1. willemite-II Si3N4, neutral vacant silicon site (Va_Si), supercell size: 28 atoms: HSE06 theoretical largest gap near EF 3.086 eV, theoretical HOMO-LUMO gap 1.450 eV, total spin moment per cell 4 μ_B, max. atomic spin moment ms 0.525 μ_B; vs measured: undoped Si3N4 (amorphous): band gap 5.0 eV (298 K)